Compound  Space group  Case  Theory  Remark  Result
tetragonal Pd3FeAg2 intermetallic  P4/mmm  -  r²SCAN  -  mean density of states in a window of roughly ±0.4 eV centred on E_F 0.486 states/eV per atom; degree of spin polarisation around E_F -40.46 %; highest spin moment of any atom 3.473 Bohr magnetons
tetragonal HfTaNbC3 (hafnium tantalum niobium carbide)  P4mm  -  GGA-PBEsol  -  mean density of states in a window of roughly ±0.4 eV centred on E_F 0.299 states/eV per atom; modulus of rigidity (Hill average) 212.9 GPa; E_VRH 517.3 GPa; C11 572.1 GPa; C12 218.7 GPa; C13 116.3 GPa
orthorhombic Cu2SiS3  Cmc2_1  ε_biax = -3% in the (001) plane  PBE0-1/3  without LO-TO splitting  top zone-centre optical mode 610 1/cm
monoclinic AcLaTl2SeS3  Pm  -  GGA-PBEsol  -  polycrystalline longitudinal elastic wave velocity v_l 3.224 km s⁻¹; transverse acoustic velocity v_T in polycrystalline form 1.764 km s⁻¹; θ_D from elastic constants 189.0 K